Calculated properties

Within DFT (LDA), Ti6CSi2 in P-62m, no. 189 is found to have an average DOS within approximately ±0.4 eV of the Fermi level of 0.567 states/eV per atom.

Within optB88-vdW, vanadium incorporated on the titanium sublattice (site 2 of 3) in Al9Nb3Ti4 in P4/mmm, no. 123 (1-in-8 replacement) is found to have an average DOS within approximately ±0.4 eV of the Fermi level of 0.630 states/eV per atom.